First-principles data

| Crystal | Symmetry | Theory | Volume per atom [Å3/atom] |
|---|---|---|---|
| cubic LiO4Tc | #227 | r2SCAN | 13.4 |
| orthorhombic CaLi2O7Ta2 | #63 | r2SCAN | 11.5 |
| trigonal As2Cu2U | #164 | r2SCAN | 18.8 |
| tetragonal FeKO4V | #82 | PBE | 18.4 |